formula & case & method & remark & dissociation energy D_0 [eV] \\
\hline
loss of NH$_2$ from gas-phase BCl$_2$(NH$_2$)⁺ to form BCl$_2$⁺ & - & ωB97M-V//ωB97X-D3(BJ) & not checked against measurements & 2.49 \\
AlH(SH)⁻(g) → Al(SH)⁻(g) + H(g) & - & ωB97M-V//ωB97X-D3(BJ) & not checked against measurements & 3.05 \\
gas-phase reaction RuOF2⁻ → RuF2⁻ + O & - & ωB97M-V//ωB97X-D3(BJ) & not checked against measurements & 4.62 \\
the gas-phase dissociation W(PF3)2⁺ → W(PF3)⁺ + PF3 & - & ωB97M-V//ωB97X-D3(BJ) & not checked against measurements; a ground state's spin is unsure & 1.36 \\
the gas-phase dissociation InCl(NMe2)2⁺ → InCl(NMe2) + NMe2⁺ & - & ωB97M-V//ωB97X-D3(BJ) & not checked against measurements; a ground state's spin is unsure; the ion is taken intact, though it has a lower isomer & 3.47 \\
gas-phase dissociation SnMe2(SiH3)⁺ → SnMe2⁺ + SiH3 & - & ωB97M-V//ωB97X-D3(BJ) & not checked against measurements & 2.90 \\
gas-phase dissociation Si(vinyl)Cl⁻ → Si(vinyl)⁻ + Cl & - & ωB97M-V//ωB97X-D3(BJ) & not checked against measurements & 4.65 \\
gas-phase dissociation PMe2(NCO)⁺ → PMe(NCO)⁺ + CH3 & - & ωB97M-V//ωB97X-D3(BJ) & not checked against measurements & 2.58 \\
gas-phase dissociation Hf(CH2SiMe3)Cl3⁻ → HfCl3 + CH2SiMe3⁻ & - & ωB97M-V//ωB97X-D3(BJ) & not checked against measurements & 3.56 \\
gas-phase dissociation Sn(OH)(dmap)⁻ (rearranged) → Sn(dmap) + OH⁻ & dmap: 1-dimethylamino-2-propoxo & ωB97M-V//ωB97X-D3(BJ) & not checked against measurements; the ion is at best metastable; a dipole-bound anion wouldn't show in this basis & 2.44 \\
the gas-phase dissociation i-C3F7⁻ → CF3CF + CF3⁻ & parent molecule: heptafluoroisopropyl radical & ωB97M-V//ωB97X-D3(BJ) & not checked against measurements & 4.48 \\
gas-phase dissociation BH2(OtBu)⁺ → BH(OtBu)⁺ + H & - & ωB97M-V//ωB97X-D3(BJ) & not checked against measurements & 0.33 \\